| Crystal | Symmetry | Functional | Result |
|---|---|---|---|
| Cs₂CePmS₄ | P2/m | r2SCAN+rVV10 | site moments without the 4f moments of Pm (Ce) 0.99 μB |
| Tl₃CePm₂S₆ | C2/m | r2SCAN+rVV10 | site moments without the 4f moments of Pm (Ce) 0.99 μB |
| PmGd2N3 | P-3m1 | DFT-r2SCAN | site moments without the 4f moments of Pm (Gd) 6.93 μB |
| Na₂CePmS₄ | P2/m | DFT-r2SCAN | site moments without the 4f moments of Pm (Ce) 0.99 μB |